compound; space group; system; functional; remark; result
Ga2Sr2Ge; C2/m, monoclinic; Va_Ge (q = 0), 30-atom simulation cell, with respect to the elemental phases; r2SCAN+D3(BJ)-ATM+SOC; doubtful: it includes the strain energy of another functional's geometry; E_form 2.29 eV
ordered Mg0.5Cd0.5Te; C2/m, monoclinic; -; HSE06; -; calculated energy gap 0.00 eV
La2SnO5; Pbam; Bi substituting for Sn, 1 in 4; PBEsol; doubtful; "net magnetic moment of the simulation cell (spin only) 0.497 Bohr magnetons; largest on-site spin moment 0.068 Bohr magnetons"
ZrTi2V2N5; I4/mmm; (001) surface, 10.6 Å film; MACE-MPA-0 (machine-learned potential); -; surface energy γ 1.00 J m⁻²
ordered BaGa0.5Al0.5; R3m, rhombohedral; Cu_Ga, 1/7 substitution; HISS; -; density of states N(E) averaged over approximately E_F ± 0.4 eV 0.658 states/eV per atom
Au7K4Ge2; R-3m, rhombohedral; -; r2SCAN+SOC; -; density of states N(E) averaged over approximately E_F ± 0.4 eV 0.234 states/eV per atom
HfSnS2Te2; P-3m1; neutral H interstitial, 24-atom cell, from the pure elements; r2SCAN+D3(BJ); -; E_form 0.76 eV
Ca2HFCl2; P-4m2, tetragonal; -; optB88-vdW; -; mean atomic volume 16.8 A^3/atom
Mn5O8; R-3m, rhombohedral; P_O (3-fold site), 1/16 substitution; PBEsol; -; substitution energy 3.86 eV
Sn3PS4F3; R3, rhombohedral; H_i (q = 0), 33-atom host supercell; r²SCAN; -; "net magnetic moment of the simulation cell (spin only) 1 Bohr magnetons; largest on-site spin moment 0.176 Bohr magnetons"
MoZrO4; Cmmm, orthorhombic; Va_Zr (q = 0), 24-atom simulation cell, with respect to the elemental phases; HSE06; doubtful: it includes the strain energy of another functional's geometry; E_form 7.70 eV
ZrBrCl; R3m; sheet, 2 layers; r2SCAN+D3(BJ); doubtful; E_vac − E_CBM 3.43 eV